Computed values

- Hg6S5Se (space group C2/m): PBE ⟨d⟩ from the Hg site to its 6 NNs 2.811 Å